Calculated properties

- polar orthorhombic (Pca21) Hf₀.₇₅Zr₀.₂₅O₂ with Mg on 3.12% of the cation sites and compensating vacancies on 1.56% of the O sites, stress-free, Hf₂₃Zr₈MgO₆₃ SQS supercell, one configuration: HSE06 on r2SCAN+rVV10 geometries (remark: not checked against measurements) calculated VBM–CBM gap (counting any defect levels) 5.22 eV
- bare W(100) surface, recoil ejection of W from the surface, 13.4 eV recoil of the topmost W atom (9 W-W bonds to the surface) at 25° to the outward normal, random open azimuth, 0.80 nm² supercell, 0 K, one trajectory: r2SCAN molecular dynamics rise in potential energy 17.44 fs into the simulation 1.25 eV, rise in potential energy 32.99 fs into the simulation 2.66 eV, rise in potential energy 49.53 fs into the simulation 3.70 eV, rise in potential energy 70 fs into the simulation 4.64 eV, rise in potential energy 94.9 fs into the simulation 5.55 eV, rise in potential energy 121.36 fs into the simulation 6.40 eV
- second transition state of aqueous HF etching of the Si–O bond in Si(CH₃)(OH)₂–OSiH₃ (cluster model of low-k SiCOH), 4 further explicit waters, etchant at 1 mol/L, associative path; at this point: H transfer: ωB97M-V/SMD//B3LYP-D4 Si-O Wiberg bond order (bond to the leaving group) 0.40, IAO charge on the central Si atom 1.82 e, IAO atomic charge on the departing O atom -0.92 e
- wurtzite GaN (P63mc), S on N's site next to a vacancy of N, net spin 1 μB at charge +1 and 0 μB at charge 0: HISS + one-dimensional multiphonon theory with HSE06 coupling (remark: such values missed their lab check badly, and real capture can be far faster) direct non-radiative multiphonon capture cross-section for electrons at 300 K, defect initially in charge state +1 8.8e-15 cm²
- one Y atom on free-standing monolayer 1T-PtS2 with two S vacancies, one in each face and as close as they can be: r2SCAN+rVV10 (remark: not checked against measurements; the empty opening is metastable; leaving the opening costs more; a lower state that displaces an atom of the sheet isn't counted) activation energy for penetration of the sheet from its lowest-energy site 1.55 eV
- a single Bi adatom on bare α-Al2O3(0001): r2SCAN+rVV10 (remark: this method missed its lab check on metal adatoms) atomic adsorption energy with respect to the isolated atom (negative means binding) -0.890 eV
- amorphous In-Ga mixed oxide with a molar In-to-Ga ratio of 2:1, Ga atom (bonded to 5 O; 2.82 Å from the defect) at interstitial H (charge -1; as a hydroxyl; nearest metals Ga at 2.5 Å, In at 2.6 Å, In at 2.7 Å, Ga at 2.8 Å and In at 3.5 Å): HSE06 on r2SCAN geometries (remark: such values missed their lab check; a learned potential made the glass; it may ionize in a larger cell; metals trap two of the electrons, and in HSE06 such forms are almost never as stable as charge +1; the sign means little, as η is near 1) ⁷¹Ga C_Q 14.5 MHz
- amorphous SiO₂ with an areal fluorine density of 4.1 atoms/nm², etch step (*O)3SiF + CF4(g) → (*O)2SiF2 + *OCF3 (CF4 breaking the Si-O back bond), attack on the 1.64 Å bond of the Si with pre-reaction bonds to F (1.56 Å) and O (1.61, 1.62, 1.64 Å), in a cell of 1.45 nm²: r2SCAN+rVV10 (remark: one edge is a state of the slab's back; one patch of a glass that a learned potential made; one site of one small amorphous model; the surface is metastable, as it has a lower form) slab HOMO energy vs. vacuum before the reaction step -8.84 eV, vacuum-referenced lowest unoccupied eigenvalue of the slab prior to the step -2.35 eV
- amorphous Ga-Zn mixed oxide with a molar Ga-to-Zn ratio of 1:1, Zn atom (bonded to 4 O; 3.80 Å from the defect) at an O vacancy holding two H (charge +2; as one H on metal and a hydroxyl; the missing O was bonded to 2 Ga and 1 Zn; nearest metals Zn at 1.7 Å, Ga at 1.8 Å, Ga at 3.0 Å, Ga at 3.1 Å and Ga at 3.6 Å): LAK on r2SCAN geometries (remark: such values missed their lab check; a learned potential made the glass; includes a lasting rearrangement of the glass) zinc-67 quadrupolar coupling C_Q 15.2 MHz
- zircon-type hafnium(IV) silicate, complex formed by an yttrium substitutional on hafnium and a silicon-on-hafnium antisite, charge -1, Cs symmetry, local vibrational mode: the only one, mostly of atoms other than the defect's Si, in a phonon gap: r2SCAN (remark: its lab check passed, but had no case like this) harmonic vibrational frequency shift on substituting ³⁰Si for the defect's ²⁸Si -1.6 cm-1, ¹⁶O → ¹⁸O isotope shift of the harmonic frequency for an O atom 1.73 Å from the defect Si atom -23.5 cm-1
- interstitial C near the interface of SiO2 on 4H-SiC(11-20), 2.5 Å into the amorphous SiO2 from interface 2, bonded to 2 O + 1 Si at charge +2, bonded to 2 O + 1 Si at charge -2: HISS (remark: one site in one model; includes a wider rearrangement of the stack; the defect moves or rebonds away from this site; the same calculation in HSE06 missed its lab check) +1/0 CTL referenced to the 4H-SiC VBM 1.28 eV
- transition state for conversion of Ta(CH₃)₃Cl₂ and HBr into Ta(CH₃)₂BrCl₂ and CH₄ by homogeneous vapor-phase protonolysis, reaction path with 2S+1 = 1: ωB97X-D3(BJ) distance between the Ta and C atoms of the bond being broken 2.28 Å, Mayer bond order of the breaking Ta–C bond 0.85, distance between the H and Br atoms of the bond being broken 1.55 Å, Mayer bond order of the breaking H–Br bond 0.68, forming Ta–Br bond length 3.04 Å, Mayer's bond order for the nascent tantalum-bromine bond 0.32
- InGaZnO4 (R3m) with Sn on 25% of the Zn sites (3.1×10²¹ cm⁻³), crystal with Ga and Zn in separate layers, periodic array of neutral dopants, at the undoped r2SCAN lattice, site symmetry m, no spin-orbit coupling: r2SCAN (remark: not checked against measurements; the host is distorted throughout the cell; another form is close in energy, and other methods may prefer it) doping-induced valence band edge shift (aligned at the host cores) -0.324 eV, VBM spectral weight 53 %, Sn contribution to the valence band maximum 0.6 %
- Ti₃SiC₂ (titanium carbosilicide) (#194), vacancy-assisted zinc migration, substitutional on the Si site, paired with V_Si: RPBE on r2SCAN geometries (remark: the same calculation in r2SCAN missed its lab check; diffusion in real samples may be far faster) equilibrium-vacancy diffusion activation energy with μ_Si set to bulk Si 2.76 eV
- glassy HfAl₂O₅, reaction Al-O + H2 → Al-H + H-O of one molecule with one Al-O bond, at one 1.73 Å bond picked for a low product, with the attacked Al bonded to 4 O, and the leaving O to 3 Al at angles of 116° and 125° to the bond, with the molecule beside it, before it reacts: r2SCAN+rVV10 (remark: a learned potential made the glass) net charge on the attacked Al by Bader partitioning 2.48 e, atoms-in-molecules (AIM) net charge of the leaving oxygen -1.66 e, partial charge (Bader) on the attacking H of the molecule -0.07 e, QTAIM charge of the transferred H atom 0.04 e
- a-InGaZnO₄ model prepared by cooling at 3 K/ps, Ga atom (bonded to 4 O; 2.27 Å from the defect) at interstitial H (charge -1; as a hydroxyl; nearest metals Ga at 2.3 Å, Zn at 2.4 Å, Zn at 2.5 Å, Zn at 2.6 Å and In at 2.6 Å): r2SCAN (remark: not checked against measurements; a learned potential made the glass; it may ionize in a larger cell; metals trap two of the electrons, and in HSE06 such forms are almost never as stable as charge +1; without the cell's charged background, about 0.2 eV higher per unit of positive charge; with the core hole its sign may differ) initial-state Ga 1s core-level shift (CLS) from the mean Ga binding energy in the defect-free film 0.10 eV, initial-state Ga 1s core-level binding energy shift relative to the same atom in the defect-free structure 0.32 eV